Computed values

formula & symmetry & case & method & remark & result \\
\hline
polar Pca2₁ orthorhombic ZrO$_2$ & - & (011) film at 0% biaxial strain, uniform polarization reversal with oxygen crossing the cation planes, through Pbcm & LDA & the same calculation in r2SCAN+rVV10 missed its lab check; real films switch at far lower fields & homogeneous-switching coercive field from the path's steepest slope, forward 15.0 MV/cm; homogeneous-switching coercive field from the path's steepest slope, backward 15.0 MV/cm \\
aqueous etching reaction in which HF acts with H$_3$PO$_4$ to split the Si–N bond of Si(NHSiH$_3$)$_2$F-NHSiH$_3$ (a model cluster for Si3N4) & - & 3 further explicit waters, etchant at 1 mol/L, its parts already together, associative path & ωB97M-V/C-PCM//B3LYP-D4 & this method missed its lab check; in ωB97M-V/SMD it lies below a neighboring minimum, so is no barrier from that side & ΔG$_{TS4}$ relative to the sum of the isolated reactants (transfer of 2 H, T = 25 °C) -4.9 kJ mol⁻¹ \\
aqueous Zn(OH)(H$_2$O)$_2$-TeH + HF reaction (Zn–Te cleavage, ZnTe cluster model) & - & 3 further explicit waters, etchant at 1 mol/L, a path on which the metal first binds the new group & r2SCAN-D4/SMD//B3LYP-D4 & this method missed its lab check; a structure keeps a stray imaginary mode; includes the metal's uptake of water; the metal may hold too few waters & G(TS2) − G(separated reactants) for the Zn–Te bond-breaking step at 25 °C 7.2 kJ mol⁻¹ \\
2H-phase MoS$_2$ (P63/mmc) with 1% F-for-S substitution (dopant concentration 3.7×10²⁰ cm⁻³) & - & bulk layered crystal, periodic array of neutral dopants, at the undoped r2SCAN+rVV10 lattice, site symmetry m, no spin-orbit coupling & LAK on r2SCAN+rVV10 geometries & not checked against measurements; another form is close in energy, and other methods may prefer it & F character at the bottom of the conduction band 1.2 %; difference in conduction band edge energy between spin channels (minority minus majority) 0.002 eV \\
sphalerite zinc telluride & - & platinum interstitial & r2SCAN+rVV10 with HSE06 band edges & a lower state may be missing; spin-orbit coupling matters here, and is left out; less sure for a partly filled d or f shell; a charge may not be stable & charge-state transition level (-1/0) referenced to the VBM 2.23 eV; charge-state transition level (-1/0) under the CBM 0.10 eV; charge-state transition level (-2/-1) referenced to the VBM 2.30 eV; charge-state transition level (-2/-1) under the CBM 0.03 eV \\
HZO & Pc & tungsten–hydrogen defect pair (W$_{Hf}$–H$_{i}$), net spin 1 μB at charge -2 and 0 μB at charge -3, in a metastable form at charge -3 & HSE06 & - & charge-state transition level (-3/-2) referenced to the VBM 5.29 eV; charge-state transition level (-3/-2) under the CBM 0.33 eV \\
m-hafnia & - & lanthanum–lutetium defect pair (La$_{Hf}$–Lu$_{Hf}$), charge -1, spin 1/2, about C1 symmetry, nucleus: La with 7 O at 2.24 to 2.45 Å, part of the defect, 2.3 Å from the atom with the most spin & r2SCAN on HSE06 geometries & this charge is never the stable one & net spin within the atom's Voronoi cell 0.034 electrons \\
AlN:Sn (P63mc, [Sn] = 1.3×10²¹ cm⁻³, 2.78% of Al sites) & - & periodic array of neutral dopants, at the undoped r2SCAN lattice, no spin-orbit coupling & LAK on r2SCAN geometries & not checked against measurements & mean energy of the minority-spin Sn p level in the conduction band (above the valence band edge) 6.25 eV; bottom of the minority-spin Sn p level in the conduction band (above the valence band edge) 6.06 eV; top of the minority-spin Sn p level in the conduction band (above the valence band edge) 6.43 eV; filling of the minority-spin Sn p level in the conduction band 0.0 %; share on Sn of the minority-spin Sn p level in the conduction band 28 % \\
O vacancy with added NH near the HfO$_2$/Si(001) interface & - & 0.3 Å into the amorphous HfO2 from interface 1, the upper (001) face of Si against HfO2 & TASK & one site in one model; a metastable level in HSE06; the passivant doesn't stay bonded at the defect; its rebonding leaves an atom further out short of a bond; the same calculation in HSE06 missed its lab check & (-1/-2) charge transition level above the Si VBM 0.19 eV \\
nitrogen in place of carbon close to where SiO$_2$ meets the polar surfaces of the 4H polytype of SiC & - & 3.9 Å into the 4H-SiC from interface 1, the Si face, (0001), of 4H-SiC against SiO2, at a site bonded to 4 Si & TASK & one site in one model; shallow levels aren't counted & trap charge state in equilibrium with E$_F$ at E$_v$ of 4H-SiC 1 e; stable charge q for a Fermi energy at the 4H-SiC conduction-band edge -1 e \\
amorphous InGaZnO4 (cooled at 3 K/ps) & - & O atom (bonded to 1 In and 3 Zn at 1.95 to 2.12 Å), defect-free, quenched sample 6 & HSE06 on r2SCAN geometries & such values missed their lab check; a learned potential made the glass & NQCC C_Q for ¹⁷O 1.83 MHz \\
amorphous In-Zn oxide (In:Zn = 1:3) & - & Zn atom (bonded to 5 O; to 4 O without the defect; 3.83 Å from the defect) at an O vacancy with one H 3.7 Å away (charge -1; as H on metal; the missing O was bonded to 4 Zn; the metals nearest to the vacant site are Zn at 1.3 Å, Zn at 1.7 Å, Zn at 1.7 Å, Zn at 2.8 Å and In at 3.3 Å) & HSE06 on r2SCAN geometries & such values missed their lab check; a learned potential made the glass; it may ionize in a larger cell; metals trap two of the electrons, and in HSE06 such forms are almost never as stable as charge +1; includes a lasting rearrangement of the glass & ⁶⁷Zn quadrupolar coupling constant C_Q -11.1 MHz \\
4H-SiC & P63mc & vanadium (V, which isn't a vacancy) on Si's site next to a vacancy of C, 4H polytype, charge 0, spin 1/2, on the hexagonal site of C and the hexagonal site of Si, about Cs symmetry, nucleus: V with 3 C at 2.05 Å, part of the defect and with the most spin & DD-PBE0 on HSE06 geometries & - & net spin within the atom's Voronoi cell 1.132 electrons \\
gaseous InMe2(SiH3) & - & name: dimethyl(silyl)indium & binary-encounter-Bethe (BEB) theory on G0W0 levels//ωB97X-D3(BJ) & not checked against measurements & energy of the electron-impact ionisation cross-section maximum 66 eV \\
a single H adatom on Fe(100) & - & - & transition-state theory on r2SCAN+rVV10 with RPBE's prefactor & this method missed its lab check on barriers; only a scale, as the barrier is under 3 kT & surface-diffusion hop rate per path, lowest-barrier direction, 250 °C 1.2e+12 s⁻¹; surface-diffusion hop rate per path, lowest-barrier direction, 400 °C 2.1e+12 s⁻¹ \\
amorphous In-Ga-Zn oxide (In:Ga:Zn = 10:1:1) & - & O atom (bonded to 3 In; 2.57 Å from the defect) at an O vacancy holding two H (charge 0; as two H on metals; the missing O was bonded to 3 In and 1 Ga; nearest metals Ga at 1.8 Å, In at 2.3 Å, In at 2.4 Å, In at 2.5 Å and In at 3.6 Å) & r2SCAN & such values missed their lab check; a learned potential made the glass; includes a lasting rearrangement of the glass & NQCC C_Q for ¹⁷O 4.71 MHz; asymmetry parameter η of the electric field gradient tensor 0.34 \\